Compound; System; Theory; Remark; Result
Ge(100)(2×1) with two H atoms per dimer (one on each Ge); etch step (*Ge)2(*GeH)GeH + H2(g) → (*Ge)(*GeH)GeH2 + *GeH (H2 breaking the Ge-Ge back bond), A_cell = 1.28 nm²; transition-state theory on HSE06-D3(BJ)//r²SCAN+rVV10 with a ωB97M-V cluster correction; r2SCAN+rVV10 missed its lab check on barriers; "log10 of the elementary-step rate per free surface site in s⁻¹ from the gas at p = 1 Torr and T = 25 °C -42.7; log10 of the elementary-step rate per free surface site in s⁻¹ from the gas at p = 1 Torr and T = 250 °C -22.0; log10 of the elementary-step rate per free surface site in s⁻¹ from the gas at p = 1 Torr and T = 600 °C -11.0"
amorphous Si₃N₄ with 4.3×10¹⁴ cm⁻² NH₂ and 4.3×10¹⁴ cm⁻² NH; "reaction N-H* + MoCl5 → N-MoCl4* + HCl at a full inhibitor layer of acetic acid (bound by AcOH + NH2* → C2H3O2* + NH3; 4.3 per nm²), less one molecule per cell,, cell footprint 1.16 nm², gas pressure set to 10 Pa"; transition-state theory on optB88-vdW//r²SCAN+rVV10; "not checked against measurements; its edge-sharing tetrahedra may be unusually reactive; one patch of a glass that a learned potential made; the by-product is still bonded; the slab has a lower form; with estimated vibrations"; "Arrhenius activation energy for desorption of the gaseous product at 400 °C 0.48 eV; log10 of the desorption rate constant of the gaseous product in s⁻¹ at 400 °C 12.5"
stack of monoclinic HfO2(001) between Ti3AlC(001) electrodes; -; GGA-PBEsol; one small model of the interface; electrons gained by the electrode per interface area (QTAIM/Bader) -2.82 per nm²
Ag diffusion along the Σ5 (210)[001] symmetric tilt grain boundary in fcc Cu; -; GGA-PBEsol; the same calculation in r2SCAN missed its lab check; "Q ∥ [001] (incl. any defect formation) 1.26 eV; Q ∥ [12̄0] (incl. any defect formation) 1.26 eV; activation energy difference relative to bulk diffusion, along the easiest direction -0.66 eV; lowest grain-boundary diffusion activation energy relative to bulk, including the segregation energy -1.22 eV"
gaseous Sn(acac)2⁺; doublet, cation of: bis(acetylacetonato)tin; ωB97X-D3(BJ); -; zero-point vibrational energy (ZPVE) 6.173 eV
O adatom on freestanding monolayer 1T-SnS₂; -; HSE06; "the same atoms are lower as another defect; not checked against measurements"; binding energy of the free neutral atom to the sheet (positive if bound) 3.29 eV
vacuum-separated HfO₂ (001) slab containing 5 cation planes and constructed from the non-centrosymmetric orthorhombic structure (space group Pca2_1); bulk P ∥ c, clean slab, +/− faces set by P as cut; r²SCAN+rVV10; not checked against measurements; total energy of the corresponding bulk phase relative to the bulk m-phase (P21/c) 44.8 meV per cation
alpha-cristobalite SiO₂ (101) surface, single silanol coverage 4.9 /nm²; "reaction O-SiMe2(NMe2)* + N2O → O-SiMe(NMe2)(OMe)* + N2 (oxidant's insertion; following O-H* + SiMe2(NMe2)2 → O-SiMe2(NMe2)* + HNMe2; the grafted Si is bonded to one O of the surface), in-plane supercell area 1.63 nm²"; transition-state theory on ωB97M-V//r²SCAN+rVV10 with a CCSD(T) cluster correction; not checked against measurements; "common logarithm of the barrier-crossing frequency per free site, in s⁻¹, from the gas at 1 Torr and 100 °C -30.6; common logarithm of the barrier-crossing frequency per free site, in s⁻¹, from the gas at 1 Torr and 200 °C -23.5; common logarithm of the barrier-crossing frequency per free site, in s⁻¹, from the gas at 1 Torr and 300 °C -18.9; common logarithm of the barrier-crossing frequency per free site, in s⁻¹, from the gas at 1 Torr and 400 °C -15.6; log10 k (s⁻¹) for barrier crossing from the adsorbed state, 100 °C -24.3; log10 k (s⁻¹) for barrier crossing from the adsorbed state, 200 °C -16.6"
gaseous PMe2(NEt2); name: (diethylamino)dimethylphosphine; ωB97M-V without VV10//ωB97X-D3(BJ); not checked against measurements; rotationally averaged electronic polarisability in the static limit 16.7 Å³
B31 nickel monosilicide; Ni on the Si site; GGA-PBEsol; not checked against measurements; "hydrostatic strain-induced shift in formation energy at ΔV/V = -1.5% -24 meV; hydrostatic strain-induced shift in formation energy at ΔV/V = +1.5% 20 meV; change in defect formation energy at -2% biaxial strain in the (001) plane -247 meV; change in defect formation energy at +2% biaxial strain in the (001) plane 74 meV; ΔEf at -1% strain under uniaxial stress along [100] -3 meV; ΔEf at +1% strain under uniaxial stress along [100] -12 meV"
amorphous In-Zn oxide (In:Zn = 2:1); "In atom (bonded to 5 O; 3.04 Å from the defect) at interstitial H (charge -1; as H on metal; nearest metals In at 1.8 Å, In at 1.9 Å, Zn at 2.9 Å, In at 3.0 Å and Zn at 3.4 Å)"; r²SCAN; "such values missed their lab check, which had only other elements; a learned potential made the glass; usually not the lowest form at this charge"; "¹¹⁵In nuclear quadrupole coupling constant (C_Q) 109 MHz; asymmetry parameter η of the electric field gradient tensor 0.76"
bare (110) face of tungsten; "reaction C4H9* + NH3 → C4H10 + NH2* at a full inhibitor layer of butanethiol (bound by BuSH → C4H9* + S* + ½ H2; 2.7 per nm²), in-plane cell area 1.48 nm²"; rev-vdW-DF2//r²SCAN+rVV10; r2SCAN+rVV10 missed its lab check on layers' densities and losses; "apparent barrier (transition state vs. separated reactants) 0.65 eV; ΔEr for forming the adsorbed products from the non-interacting reactants -1.17 eV; reaction energy between isolated reactants and isolated products -0.72 eV; desorption energy of the gaseous by-product 0.45 eV"